When the point defect Bi_Si (site 3 of 3) in 6H-SiC (sublattice concentration 1/24) is calculated with PBE+D3(BJ), the calculated widest band gap in the vicinity of the Fermi level is 1.956 eV and the calculated HOMO-LUMO gap is 0.000 eV. As measured, undoped SiC (6H, P63mc) has a band gap of 3.03 eV (0 K, indirect).
When IrPtO4 in P-421m, tetragonal is calculated with DFT (PBE), the lowest ω_opt(Γ) (< 0 if imaginary) is -123.7 cm-1.
We ran DFT (PBEsol) on ordered In0.5Al0.5As0.5Sb0.5(11-20) surface in P3m1, trigonal (d_slab = 6.4 Å) (remark: doubtful: it includes the strain energy of another functional's geometry) and found that its γ_surf is 0.44 J m-2.
When the point defect As_S in HfSnSSe3 in P3m1, trigonal (sublattice concentration 1/4) is calculated with HSE06 hybrid DFT (remark: doubtful), the net spin magnetization integrated over the cell is 0.995 μB.
When Br substituting for Se (site 3 of 3) in TiSSe in P3m1 (1 in 12) is calculated with PET-OMat-S (machine-learned potential) (remark: doubtful: it includes the strain energy of another functional's geometry), the energy of substitution is -0.57 eV.
We ran MACE-MPA-0 (machine-learned potential) on Si substituting for Ga in a sheet of GaSe (1 in 18) and found that its energy of substitution is 0.84 eV.
We ran MACE-MPA-0 (machine-learned potential) on Y3ScGaInN6 in Cm, monoclinic (remark: doubtful: the cell and its end members may not have kept one structure) and found that its enthalpy of mixing ΔH_mix from the Cm end members Y3Sc2InN6 and Y3Ga2InN6 is -0.767 meV per atom.
When the point defect v_Si^{0} in ordered Ta0.75Nb0.25SiC2 in I-4m2, tetragonal (32-atom supercell, elemental reference states) is calculated with WC (remark: doubtful: it includes the strain energy of another functional's geometry), the formation energy is 2.36 eV.